Calculated properties

Q: What does LDA give for Cd2Sn3O8 (#12)?
A: The calculated minimum direct energy gap is 1.106 eV.